When Heusler Pd2ZrSn is calculated with r²SCAN, the plasma frequency is 4.26 eV, the root mean square (RMS) electron velocity on the Fermi surface is 5.69 ×10⁵ m/s and the ρλ is 15.7 ×10⁻¹⁶ Ω m².

When orthorhombic Ba3Sn9Bi2 (#71) is calculated with r²SCAN, the plasma frequency is 3.64 eV, the root mean square (RMS) electron velocity on the Fermi surface is 6.00 ×10⁵ m/s, the ρλ is 24.3 ×10⁻¹⁶ Ω m², the minimum unscreened plasma frequency is 2.21 eV, the ωp,max is 4.64 eV and the ρλ product along the best axis is 15.7 ×10⁻¹⁶ Ω m².

When hexagonal Y3Rh2Sn3 (#189) is calculated with r²SCAN, the plasma frequency is 4.08 eV, the root mean square (RMS) electron velocity on the Fermi surface is 4.93 ×10⁵ m/s, the ρλ is 16.8 ×10⁻¹⁶ Ω m², the minimum unscreened plasma frequency is 3.30 eV, the ωp,max is 5.30 eV and the ρλ product along the best axis is 10.6 ×10⁻¹⁶ Ω m².

When tetragonal Rh2TiGa (#139) is calculated with r²SCAN, the plasma frequency is 4.50 eV, the root mean square (RMS) electron velocity on the Fermi surface is 6.30 ×10⁵ m/s, the ρλ is 15.4 ×10⁻¹⁶ Ω m², the minimum unscreened plasma frequency is 1.42 eV, the ωp,max is 7.53 eV and the ρλ product along the best axis is 5.56 ×10⁻¹⁶ Ω m².

We ran r²SCAN on orthorhombic BaCa2Pd (#63) and found that its plasma frequency is 2.21 eV, its root mean square (RMS) electron velocity on the Fermi surface is 3.81 ×10⁵ m/s, its ρλ is 40.6 ×10⁻¹⁶ Ω m², its minimum unscreened plasma frequency is 2.11 eV, its ωp,max is 2.31 eV and its ρλ product along the best axis is 35.4 ×10⁻¹⁶ Ω m².

We ran r²SCAN on La4Ni3Ag (Pmm2) and found that its plasma frequency is 3.58 eV, its root mean square (RMS) electron velocity on the Fermi surface is 3.80 ×10⁵ m/s, its ρλ is 15.6 ×10⁻¹⁶ Ω m², its minimum unscreened plasma frequency is 3.19 eV, its ωp,max is 3.83 eV and its ρλ product along the best axis is 13.0 ×10⁻¹⁶ Ω m².

When orthorhombic BaZr5N7 (#63) is calculated with r²SCAN, the plasma frequency is 2.30 eV, the root mean square (RMS) electron velocity on the Fermi surface is 4.13 ×10⁵ m/s, the ρλ is 47.8 ×10⁻¹⁶ Ω m², the minimum unscreened plasma frequency is 0.66 eV, the ωp,max is 3.55 eV and the ρλ product along the best axis is 22.3 ×10⁻¹⁶ Ω m².

We ran r²SCAN on orthorhombic Zr2ZnIn5 (#55) and found that its plasma frequency is 5.11 eV, its root mean square (RMS) electron velocity on the Fermi surface is 7.79 ×10⁵ m/s, its ρλ is 16.0 ×10⁻¹⁶ Ω m², its minimum unscreened plasma frequency is 4.98 eV, its ωp,max is 5.28 eV and its ρλ product along the best axis is 15.6 ×10⁻¹⁶ Ω m².

When SrLa2SbN (P4/mmm) is calculated with r²SCAN+rVV10, the plasma frequency is 4.37 eV, the root mean square (RMS) electron velocity on the Fermi surface is 5.55 ×10⁵ m/s, the ρλ is 14.7 ×10⁻¹⁶ Ω m², the minimum unscreened plasma frequency is 4.34 eV, the ωp,max is 4.38 eV and the ρλ product along the best axis is 14.5 ×10⁻¹⁶ Ω m².

We ran r²SCAN on trigonal KPt(PO4)2 (#147) and found that its plasma frequency is 0.76 eV, its root mean square (RMS) electron velocity on the Fermi surface is 1.05 ×10⁵ m/s, its ρλ is 127 ×10⁻¹⁶ Ω m², its minimum unscreened plasma frequency is 0.27 eV, its ωp,max is 0.91 eV and its ρλ product along the best axis is 94.4 ×10⁻¹⁶ Ω m².

When monoclinic Y4PtTe2S (#10) is calculated with r²SCAN+rVV10, the plasma frequency is 2.43 eV, the root mean square (RMS) electron velocity on the Fermi surface is 3.45 ×10⁵ m/s, the ρλ is 30.8 ×10⁻¹⁶ Ω m², the minimum unscreened plasma frequency is 2.04 eV, the ωp,max is 2.71 eV and the ρλ product along the best axis is 24.9 ×10⁻¹⁶ Ω m².

When tetragonal LaYCo2Si2 (#99) is calculated with r²SCAN, the plasma frequency is 2.00 eV, the root mean square (RMS) electron velocity on the Fermi surface is 2.72 ×10⁵ m/s, the ρλ is 37.1 ×10⁻¹⁶ Ω m², the minimum unscreened plasma frequency is 1.36 eV, the ωp,max is 2.25 eV and the ρλ product along the best axis is 29.8 ×10⁻¹⁶ Ω m².

When orthorhombic MgPt4Al3 (#51) is calculated with r²SCAN, the plasma frequency is 5.96 eV, the root mean square (RMS) electron velocity on the Fermi surface is 8.88 ×10⁵ m/s, the ρλ is 13.4 ×10⁻¹⁶ Ω m², the minimum unscreened plasma frequency is 4.79 eV, the ωp,max is 6.98 eV and the ρλ product along the best axis is 10.2 ×10⁻¹⁶ Ω m².

We ran r²SCAN on rhombohedral Zr3Ni8Ga (#160) and found that its plasma frequency is 2.53 eV, its root mean square (RMS) electron velocity on the Fermi surface is 2.25 ×10⁵ m/s, its ρλ is 18.2 ×10⁻¹⁶ Ω m², its minimum unscreened plasma frequency is 2.52 eV, its ωp,max is 2.55 eV and its ρλ product along the best axis is 18.1 ×10⁻¹⁶ Ω m².

We ran r²SCAN on CaMg6Zr (P-6m2) and found that its plasma frequency is 3.15 eV, its root mean square (RMS) electron velocity on the Fermi surface is 3.53 ×10⁵ m/s, its ρλ is 19.9 ×10⁻¹⁶ Ω m², its minimum unscreened plasma frequency is 2.76 eV, its ωp,max is 3.33 eV and its ρλ product along the best axis is 19.1 ×10⁻¹⁶ Ω m².

We ran r²SCAN on rhombohedral LaNi3Al9 (#155) and found that its plasma frequency is 3.10 eV, its root mean square (RMS) electron velocity on the Fermi surface is 5.52 ×10⁵ m/s, its ρλ is 29.3 ×10⁻¹⁶ Ω m², its minimum unscreened plasma frequency is 2.93 eV, its ωp,max is 3.18 eV and its ρλ product along the best axis is 27.9 ×10⁻¹⁶ Ω m².